compound; case; functional; remark; result
amorphous 3:1:2 indium-gallium-zinc oxide; O atom (bonded to 3 In and 1 Zn at 1.98 to 2.17 Å), defect-free, quenched sample 5; LAK on r2SCAN geometries; "such values missed their lab check; a learned potential made the glass"; quadrupole coupling C_Q of ¹⁷O 1.09 MHz
low-density amorphous InGaZnO4 (5.24 g/cm³); In atom (bonded to 5 O at 2.05 to 2.23 Å), defect-free, quenched sample 2; HSE06 on r2SCAN geometries; "such values missed their lab check, which had only other elements; a learned potential made the glass"; quadrupole coupling C_Q of ¹¹⁵In 253 MHz
CH3NCH2 on the Al-terminated (100) surface of RuAl; -; rev-vdW-DF2; this method missed its lab check on binding energies; "harmonic free energy of adsorption at 10 Pa (200 °C) -0.29 eV; harmonic free energy of adsorption at 10 Pa (300 °C) -0.02 eV; harmonic free energy of adsorption at 10 Pa (400 °C) 0.25 eV"
Y(NH2)3⁻(g) → Y(NH2)2(g) + NH2⁻(g); -; ωB97M-V//ωB97X-D3(BJ); not checked against measurements; dissociation energy at 0 K 3.69 eV